When the gas-phase dissociative electron attachment e⁻ + SiH(OMe) → Si(OMe)⁻ + H is calculated with r²SCAN-D4//ωB97X-D3(BJ) (remark: not checked against measurements), the thermodynamic threshold energy at 0 K is 2.40 eV.
When the gas-phase dissociative ionization e⁻ + BCl2(StBu) → BCl2⁺ + StBu + 2 e⁻ is calculated with ωB97M-V//ωB97X-D3(BJ) (remark: not checked against measurements), the thermodynamic threshold energy at 0 K is 11.67 eV.
When the gas-phase ion-pair formation e⁻ + AlH2(NCO) → AlH2⁺ + NCO⁻ + e⁻ is calculated with CCSD(T)//ωB97X-D3(BJ) (remark: not checked against measurements), the thermodynamic threshold energy at 0 K is 8.88 eV.
When the gas-phase dissociative ionization e⁻ + CH2FCH=CH2 → CH2FCHCH⁺ (rearranged) + H + 2 e⁻ (parent molecule: 3-fluoropropene) is calculated with B2GP-PLYP-D3(BJ)//ωB97X-D3(BJ) (remark: this method's mean absolute error is over its lab check's limit), the thermodynamic threshold energy at 0 K is 12.64 eV.
When the gas-phase dissociative electron attachment e⁻ + SrI2 → SrI⁻ + I is calculated with B2GP-PLYP-D3(BJ)//ωB97X-D3(BJ) (remark: not checked against measurements), the thermodynamic threshold energy at 0 K is 2.34 eV.
We ran r²SCAN-D4//ωB97X-D3(BJ) on the gas-phase dissociative ionization e⁻ + ZnCl2(PMe3) → ZnCl2 + PMe3⁺ + 2 e⁻ (remark: not checked against measurements) and found that its thermodynamic threshold energy at 0 K is 8.65 eV.
We ran ωB97M-V//ωB97X-D3(BJ) on gas-phase negative ion formation via e⁻ + GeCl<sub>2</sub>Br → GeClBr + Cl⁻ (remark: not checked against measurements) and found that its thermodynamic threshold energy at 0 K is -1.64 eV.
We ran CCSD(T)//ωB97X-D3(BJ) on CClBr<sub>2</sub>⁻ formation by electron attachment to gas-phase CClBr<sub>2</sub>I with loss of a neutral iodine atom (remark: not checked against measurements) and found that its thermodynamic threshold energy at 0 K is -0.65 eV.
When electron-impact cracking of FeI<sub>2</sub>(CO) gas to FeI(CO)⁺ + I + 2e⁻ is calculated with B2GP-PLYP-D3(BJ)//ωB97X-D3(BJ) (remark: not checked against measurements; includes a large, rough spin-orbit shift), the thermodynamic threshold energy at 0 K is 10.30 eV.
When e + GeCl<sub>2</sub>(THF) → GeCl(THF) + Cl⁻ (dissociative attachment, gas phase) (thf: tetrahydrofuran) is calculated with B2GP-PLYP-D3(BJ)//ωB97X-D3(BJ) (remark: not checked against measurements), the thermodynamic threshold energy at 0 K is 0.62 eV.
When the gas-phase ion-pair formation e⁻ + SiH3(SiMe3) → SiH2(SiMe3)⁺ + H⁻ + e⁻ is calculated with CCSD(T)//ωB97X-D3(BJ) (remark: not checked against measurements), the thermodynamic threshold energy at 0 K is 10.13 eV.
When SnCl<sub>2</sub>I⁻ formation by electron attachment to gas-phase SnCl<sub>3</sub>I with loss of a neutral chlorine atom is calculated with B2GP-PLYP-D3(BJ)//ωB97X-D3(BJ) (remark: not checked against measurements), the thermodynamic threshold energy at 0 K is -0.60 eV.
When the gas-phase dissociative electron attachment e⁻ + Hf(MeCp)2Me(OMe) → Hf(MeCp)2(OMe)⁻ + CH3 is calculated with PBE0-D3(BJ)//ωB97X-D3(BJ) (remark: not checked against measurements), the thermodynamic threshold energy at 0 K is 2.64 eV.
We ran r²SCAN-D4//ωB97X-D3(BJ) on the gas-phase dipolar dissociation e⁻ + RhBr(CO) → RhBr⁻ + CO⁺ + e⁻ (remark: not checked against measurements) and found that its thermodynamic threshold energy at 0 K is 14.44 eV.
We ran B2GP-PLYP-D3(BJ)//ωB97X-D3(BJ) on the gas-phase dissociative ionization e⁻ + AlH(OSiMe3) → AlH + OSiMe3⁺ (rearranged) + 2 e⁻ (remark: not checked against measurements) and found that its thermodynamic threshold energy at 0 K is 10.31 eV.
We ran B2GP-PLYP-D3(BJ)//ωB97X-D3(BJ) on the gas-phase ion-pair formation e⁻ + SiF3(Me-amd) → SiF2(Me-amd)⁺ + F⁻ + e⁻ (Me-amd: N,N'-dimethylacetamidinato) (remark: not checked against measurements) and found that its thermodynamic threshold energy at 0 K is 8.28 eV.
When Cl-atom loss on electron ionization of gaseous IrCl3(OH) (products: IrCl2(OH)⁺ + Cl + 2 e⁻) is calculated with CCSD(T)//ωB97X-D3(BJ) (remark: not checked against measurements), the thermodynamic threshold energy at 0 K is 11.42 eV.
We ran r²SCAN-D4//ωB97X-D3(BJ) on the gas-phase dissociative electron attachment e⁻ + tBuNH2 → tBu + NH2⁻ (parent molecule: tert-butylamine) (remark: not checked against measurements) and found that its thermodynamic threshold energy at 0 K is 2.65 eV.
When the electron-impact fragmentation of MoF<sub>2</sub>Cl gas into the cation MoF<sub>2</sub>⁺ and the atomic anion Cl⁻ is calculated with CCSD(T)//ωB97X-D3(BJ) (remark: not checked against measurements), the thermodynamic threshold energy at 0 K is 9.44 eV.
We ran ωB97M-V//ωB97X-D3(BJ) on the gas-phase DEA process e⁻ + Mn(OAc) → Mn + OAc⁻ (remark: not checked against measurements) and found that its thermodynamic threshold energy at 0 K is 0.33 eV.
We ran B2GP-PLYP-D3(BJ)//ωB97X-D3(BJ) on the gas-phase dissociative ionization e⁻ + Ir(MeCp)(CO)2 → Ir(CO)2⁺ + MeCp + 2 e⁻ (remark: not checked against measurements; a ground state's spin is unsure) and found that its thermodynamic threshold energy at 0 K is 12.92 eV.
When electron-impact cracking of GeH<sub>2</sub>(C<sub>2</sub>H<sub>4</sub>) gas to GeH(C<sub>2</sub>H<sub>4</sub>)⁺ + H + 2e⁻ is calculated with B2GP-PLYP-D3(BJ)//ωB97X-D3(BJ) (remark: not checked against measurements), the thermodynamic threshold energy at 0 K is 9.67 eV.
We ran B2GP-PLYP-D3(BJ)//ωB97X-D3(BJ) on the gas-phase dissociative ionization e⁻ + SiMe3(CH2tBu) → SiMe2(CH2tBu) + CH3⁺ + 2 e⁻ (remark: not checked against measurements) and found that its thermodynamic threshold energy at 0 K is 13.56 eV.
When electron-impact cracking of WHCl<sub>4</sub> gas to WCl<sub>4</sub>⁺ + H + 2e⁻ is calculated with B2GP-PLYP-D3(BJ)//ωB97X-D3(BJ) (remark: not checked against measurements), the thermodynamic threshold energy at 0 K is 9.86 eV.
When the gas-phase dissociative ionization e⁻ + SiCl(OMe)2 → SiCl(OMe) + OCH3⁺ (rearranged) + 2 e⁻ is calculated with PBE0-D3(BJ)//ωB97X-D3(BJ) (remark: not checked against measurements), the thermodynamic threshold energy at 0 K is 10.18 eV.
We ran B2GP-PLYP-D3(BJ)//ωB97X-D3(BJ) on loss of neutral NH<sub>2</sub> on electron ionization of gas-phase Te(NH<sub>2</sub>) to leave Te⁺ and 2 free electrons (remark: not checked against measurements) and found that its thermodynamic threshold energy at 0 K is 11.08 eV.
We ran ωB97M-V//ωB97X-D3(BJ) on the ion-pair dissociation channel e⁻ + PbH<sub>3</sub> → PbH<sub>2</sub>⁺ + H⁻ + e⁻ (gas phase, cation as loosely bound fragments) (remark: not checked against measurements) and found that its thermodynamic threshold energy at 0 K is 7.32 eV.
When the gas-phase dissociative ionization e⁻ + IrMeCl2 → IrCl2⁺ + CH3 + 2 e⁻ is calculated with ωB97M-V//ωB97X-D3(BJ) (remark: not checked against measurements), the thermodynamic threshold energy at 0 K is 12.32 eV.
We ran B2GP-PLYP-D3(BJ)//ωB97X-D3(BJ) on neutral loss of CF<sub>3</sub> on electron ionization of gas-phase CF<sub>3</sub>CH<sub>2</sub>CHF<sub>2</sub> (giving rearranged CHF<sub>2</sub>CH<sub>2</sub>⁺ + 2e⁻) (parent molecule: 1,1,1,3,3-pentafluoropropane) (remark: this method's mean absolute error is over its lab check's limit) and found that its thermodynamic threshold energy at 0 K is 11.71 eV.
We ran r²SCAN-D4//ωB97X-D3(BJ) on InF<sub>2</sub>⁻ formation by electron attachment to gas-phase InF<sub>2</sub>Br with loss of a neutral bromine atom (remark: not checked against measurements) and found that its thermodynamic threshold energy at 0 K is 0.06 eV.
We ran ωB97M-V//ωB97X-D3(BJ) on the gas-phase dissociative electron attachment e⁻ + YCl3(NCMe) → YCl3⁻ + MeCN (NCMe: acetonitrile) (remark: not checked against measurements) and found that its thermodynamic threshold energy at 0 K is -0.11 eV.
When the gas-phase dissociative ionization e⁻ + RhCp(CO)(NMe3) → Rh(CO)(NMe3)⁺ + Cp + 2 e⁻ is calculated with r²SCAN-D4//ωB97X-D3(BJ) (remark: not checked against measurements; a ground state's spin is unsure), the thermodynamic threshold energy at 0 K is 9.67 eV.